Calculated properties

4L GaSe (AbbA/BccB/AbbA/BaaB), sites lettered from the bottom, anions in capitals / rev-vdW-DF2 with spin-orbit coupling (remark: not checked against measurements) / electrostatic potential offset of layer 2 relative to layer 1 (averaged over each layer's atoms, layers labelled from the bottom) -13.3 mV / electrostatic potential offset of layer 3 relative to layer 2 (averaged over each layer's atoms, layers labelled from the bottom) 25.8 mV / electrostatic potential offset of layer 4 relative to layer 3 (averaged over each layer's atoms, layers labelled from the bottom) -12.8 mV
a 6-layer stack of MoS2 in AbA BcB AbA BcB CaC BcB stacking, sites lettered from the bottom, anions in capitals / rev-vdW-DF2 with spin-orbit coupling (remark: not checked against measurements) / electrostatic potential offset of layer 2 relative to layer 1 (averaged over each layer's atoms, layers labelled from the bottom) -51.4 mV / electrostatic potential offset of layer 3 relative to layer 2 (averaged over each layer's atoms, layers labelled from the bottom) 60.5 mV / electrostatic potential offset of layer 4 relative to layer 3 (averaged over each layer's atoms, layers labelled from the bottom) -62.2 mV / electrostatic potential offset of layer 5 relative to layer 4 (averaged over each layer's atoms, layers labelled from the bottom) -61.6 mV / electrostatic potential offset of layer 6 relative to layer 5 (averaged over each layer's atoms, layers labelled from the bottom) 51.3 mV
5-layer stack of H-MoTe2 in AbA BcB AbA BcB CaC stacking, sites lettered from the bottom, anions in capitals / LDA (remark: not checked against measurements) / electrostatic potential offset of layer 2 relative to layer 1 (averaged over each layer's atoms, layers labelled from the bottom) -48.9 mV / electrostatic potential offset of layer 3 relative to layer 2 (averaged over each layer's atoms, layers labelled from the bottom) 58.6 mV / electrostatic potential offset of layer 4 relative to layer 3 (averaged over each layer's atoms, layers labelled from the bottom) -64.9 mV / electrostatic potential offset of layer 5 relative to layer 4 (averaged over each layer's atoms, layers labelled from the bottom) -79.7 mV